Simulation summary

When interstitial O near the interface of SiO2 on Si(110) (0.7 Å into the Si from interface 1, bonded to 2 Si at charge 0) is calculated with HISS (remark: one site in one model; shallow levels aren't counted), the stable defect charge state q from VBM to CBM of Si is 0.00 e.

When Si₄O₅N₂/Si(001) interface with a nearby oxygen vacancy (2.7 Å deep in the a-Si₄O₅N₂ layer measured from interface 2, bonded to 2 Si) is calculated with HSE06 hybrid DFT (remark: one site in one model; shallow levels aren't counted), the stable defect charge state q from VBM to CBM of Si is 0.00 e.